Calculated properties

r2SCAN+SOC predicts that a (101̄0)-oriented surface of beta-Nb₂C (P3̄1m) (slab thickness = 10.9 Å) (remark: doubtful: it includes the strain energy of another functional's geometry) has a specific surface energy of 3.09 J/m².
DFT-r2SCAN gives a (101)-oriented surface of FeCo₅ (P4/mmm) (slab thickness = 14.3 Å) a specific surface energy of 2.70 J/m².
SevenNet-l3i5 (machine-learned potential) gives a (100)-oriented surface of ZrNiGe (Pnma) (slab thickness = 13.0 Å) a specific surface energy of 1.67 J/m².
DFT-PBEsol predicts that a (010)-oriented surface of Bi₃SeS₃ (P2₁/m) (slab thickness = 3.8 Å) has a specific surface energy of 0.25 J/m².